[r2SCAN+rVV10] SnGaY2 (space group Amm2): bulk modulus = 74 GPa
[DFT-r2SCAN] AuAsO4 (space group C2/c): bulk modulus = 28 GPa
[DFT-r2SCAN] Mg7Tm (space group Cmcm): bulk modulus = 42 GPa
[DFT-r2SCAN] Bi4Ru6O19 (space group P1): bulk modulus = 81 GPa
[DFT-PBEsol] AlGeO3 (space group P-31m): bulk modulus = 136 GPa
[DFT-r2SCAN] Al2Fe8Si (space group C2/m): bulk modulus = 150 GPa
[r2SCAN+rVV10] HfCuCsTe3 (space group Cmcm): bulk modulus = 31 GPa
[r2SCAN+rVV10] tristrontium aluminate (Sr3Al2O6) (space group R-3): bulk modulus = 106 GPa